Computed values

r2SCANh run on AlCuSiAs2S (C2221) finished: calculated energy gap = 1.25 eV
r2SCAN meta-GGA run on ThMo2Ge2 (Imma) finished: mass per unit volume = 9.42 g/cm³, signed distance to the hull of all other phases (positive above) = 139 meV per atom, E_coh = 5.31 eV atom⁻¹, DOS at the Fermi level = 0.53 per eV per atom
HSE06 hybrid DFT run on Rh2Al4O9 (P-3c1), temperature: 300 finished: c-axis lattice thermal conductivity at 300 K from the Boltzmann transport equation with HSE06 = 25.50 W/(m·K)
HSE06, with r2SCAN's spin-orbit correction run on CaTeO4 (Pbcn) finished: calculated photodiode band gap = 4.36 eV
Boltzmann equation in r2SCAN run on wurtzite ZnO (P63mc) finished: relative coherence contribution to the lattice thermal conductivity at 300 K (BTE, r2SCAN) = 0.19 %, κL anisotropy (max/min) at 300 K from the r²SCAN phonon BTE = 1.14, minimum principal component of κph(300 K) from the BTE at the r²SCAN level = 46.57 W/(m·K), average frequency-normalised phonon linewidth at 300 K (Boltzmann transport, r2SCAN) = 0.77 %, r²SCAN-calculated mean κph at 300 K = 48.8 W/(m·K) [observed: thermal conductivity = 60 W/(m K) (ceramic, 298 K, 0.5% porosity)]
r2SCAN+rVV10 run on MgCsP7 (P212121) finished: calculated minimum direct energy gap = 2.56 eV
r2SCAN meta-GGA run on zirconium germanate (ZrGeO4) (I41/amd) finished: mass per unit volume = 5.35 g/cm³, signed distance to the hull of all other phases (positive above) = 20 meV per atom, E_coh = 6.27 eV atom⁻¹
r2SCAN+rVV10 run on PrCsS2 (R-3m), (10-14) surface finished: surface energy per unit area = 0.46 J/m²
r2SCAN meta-GGA run on iron oxyfluoride (FeOF) (Pmn21) finished: maximum local magnetic moment = 3.69 Bohr magnetons, magnetization = 0.00 T, energy by which FM order is favored over the best competing order = -342 meV per magnetic atom [observed: FeOF (tetragonal, P42/mnm): ordered moment = 4.8 μB (for Fe, neutron diffraction)]
r2SCAN meta-GGA run on Zr4O5N2 (C2/c) finished: calculated minimum direct energy gap = 2.80 eV
Boltzmann equation in PET-MAD, on a structure that the potential relaxed and DFT didn't run on LiNaKP7 (Pbca), temperature: 300 finished: wave-like tunneling fraction of κL at 300 K from the Boltzmann transport equation with a machine learning potential = 50.00 %, 4-phonon scattering normalised by total scattering for heat-transporting modes at 300 K (phonon Boltzmann equation, MLFF) = 18.0 %, phonon MFP at 50% of cumulative κL at 300 K from the Boltzmann transport equation with an MLIP = 6.1 nm, phonon thermal conductivity along a at 300 K from the BTE with MLIP force constants = 0.39 W/(m·K), BTE-calculated LTC along the b axis at 300 K using a machine-learning force field (MLFF) = 0.44 W/(m·K), phonon thermal conductivity along the c axis at 300 K from the BTE with an ML potential = 0.18 W/(m·K)
Boltzmann equation in PET-MAD, on a structure that the potential relaxed and DFT didn't run on LaBiZnThO3 (P4/nmm), temperature: 300 finished: wave-like tunneling fraction of κL at 300 K from the Boltzmann transport equation with a machine learning potential = 8.44 %, 4-phonon scattering normalised by total scattering for heat-transporting modes at 300 K (phonon Boltzmann equation, MLFF) = 7.2 %, phonon MFP at 50% of cumulative κL at 300 K from the Boltzmann transport equation with an MLIP = 4.6 nm, phonon thermal conductivity along a at 300 K from the BTE with MLIP force constants = 3.26 W/(m·K), BTE-calculated LTC along the b axis at 300 K using a machine-learning force field (MLFF) = 3.26 W/(m·K), phonon thermal conductivity along the c axis at 300 K from the BTE with an ML potential = 0.86 W/(m·K)
DFT (PBEsol) run on InMoTi2Sc2 (P4/mmm) finished: mean atomic volume = 18.9 Å³/atom
the Boltzmann equation for a metal (r2SCAN, scaled by Ziman's formula, with PBEsol's spin-orbit correction) run on Al2PtRu (P4/mmm), spin-orbit: if heavy finished: phonon-limited resistivity at 77 K from the Ziman formula (r2SCAN, including any spin-orbit correction) = 0.49 micro-ohm cm
r2SCAN+rVV10 run on Ir3Rh2AgSb4Se8 (P-3) finished: mean atomic volume = 20.0 Å³/atom
r2SCAN+rVV10 run on Bi3In4 (Cmcm) finished: mass per unit volume = 8.80 g/cm³, signed distance to the hull of all other phases (positive above) = 46 meV per atom, E_coh = 2.59 eV atom⁻¹, DOS at the Fermi level = 0.46 per eV per atom
Boltzmann transport at a constant relaxation time (r2SCAN's bands fitted to HSE06's, with spin-orbit coupling) run on BiInNi2Zr2 (I-42d), temperature: 900, bands: hse06, doping: 19 finished: n-type Seebeck coefficient S (10¹⁹ cm⁻³, 900 K, CRTA) = -254 uV/K, conductivity mass of electrons (n = 10¹⁹ cm⁻³, T = 900 K) = 0.53 mₑ, Fermi surface complexity factor at an electron concentration of 10¹⁹ cm⁻³ and 900 K = 3.6, doping-optimized n-type power factor at 900 K for a 10 fs scattering time = 52.1 μW/(cm K²), peak thermoelectric power factor (PF) for electrons along the most favorable axis at 900 K with a constant relaxation time of 10 fs = 55.2 μW/(cm K²), peak σS² along the most favorable axis relative to σS² along the least favorable axis at equal n-type doping (900 K) = 1.2
r2SCAN meta-GGA run on CuNi2Sr2 (P-3m1) finished: mass per unit volume = 4.61 g/cm³, signed distance to the hull of all other phases (positive above) = 8 meV per atom, E_coh = 3.41 eV atom⁻¹, DOS at the Fermi level = 0.71 per eV per atom
r2SCAN meta-GGA run on Al2CoCu3O6 (C2/m), (13-1) surface, no spin finished: surface energy per unit area = 1.18 J/m²
r2SCAN+D4 run on PtBi2Te4 (R-3m) finished: magnetic moment per atom = 0.00 μ_B/atom
r2SCAN meta-GGA run on cubic ytterbium(II) fluoride finished: calculated energy gap = 0.00 eV
r2SCAN meta-GGA run on SrErAl3SiO3N4 (P63mc) (remark: 4f moments left out) finished: magnetic moment per atom = 0.00 μ_B/atom
HSE06 hybrid DFT run on Rh4Al2O9 (P-3c1) finished: calculated energy gap = 3.29 eV
r2SCAN meta-GGA run on WYC2 (Pnma) finished: mean atomic volume = 13.0 Å³/atom